DFT results

When the BiSb3SeTe5(010) surface [Cm] (6.4 Å slab) is calculated with DFT-PBE, the ionization energy is 4.77 eV.

When ReWS2Se2 [Pm] is calculated with DFT-PBE (remark: doubtful: it includes the strain energy of another functional's geometry), the formation energy from the elements is -0.42 eV atom⁻¹.

When the (11-20) surface of Ti2Co3Al3 [R3m] (4.1 Å film) is calculated with DFT-r2SCAN (remark: doubtful), the magnetization M is 0.68 μ_B/atom.

When the SnHfS4(010) surface [Pc] (18.9 Å slab) is calculated with DFT-PBEsol, the ionization energy is 6.01 eV.